Calculated properties

At the a calculation of effective masses (r2SCAN on HSE06's structure, without spin-orbit coupling) level, alpha-sodium monouranate (remark: or more) shows a largest principal value of the conduction-band effective mass tensor of 50 m_0. At the r2SCAN+rVV10 level, Ho3CoO6 [Cmc21] (remark: or more) shows a largest principal value of the conduction-band effective mass tensor of 50 m_0 and a maximum eigenvalue of the hole effective-mass tensor of 50 m_0. According to DFT (r2SCAN), MgMoN₂ [P6₃/mmc, no. 194] (remark: or more) has a largest principal value of the conduction-band effective mass tensor of 50 m_0. At the r2SCAN+rVV10 level, O₅SrV₂ [Pmmn, no. 59] (remark: or more) shows a largest principal value of the conduction-band effective mass tensor of 50 m_0 and a maximum eigenvalue of the hole effective-mass tensor of 50 m_0. According to DFT (r2SCAN), BaHfN2 [P4/nmm] (remark: or more) has a largest principal value of the conduction-band effective mass tensor of 50 m_0. At the DFT (r2SCAN) level, RbLaSiS4 [Pnma] (remark: or more) shows a largest principal value of the conduction-band effective mass tensor of 50 m_0 and a maximum eigenvalue of the hole effective-mass tensor of 50 m_0. According to r2SCAN+rVV10, NaO₄ScTi [Pmc2₁, no. 26] (remark: or more) has a largest principal value of the conduction-band effective mass tensor of 50 m_0.